Computed values

optB88-vdW predicts that moncheite (PtTe2) (remark: doubtful: it relaxed to a cell whose proportions differ from the given one's by over 8%; without LO-TO splitting) has a highest zone-center phonon of 174 cm-1. optB88-vdW predicts that Nb in Im-3m, #229 has a bulk modulus of 177 GPa. Measurements on Nb (Im-3m) find a bulk modulus of 173.03 GPa (single crystal, from measured elastic constants).